ZnPo [F-43m], neutral Po-on-Zn antisite, 32-atom cell by r2SCAN => mean outward NN displacement Δr around the defect 0.411 Å, largest host-atom relaxation distance 0.411 Å
ordered Cs0.5Rb0.5H [P4/mmm], neutral Rb vacancy (VRb), 32-atom supercell by r2SCAN => mean outward NN displacement Δr around the defect 0.154 Å, largest host-atom relaxation distance 0.396 Å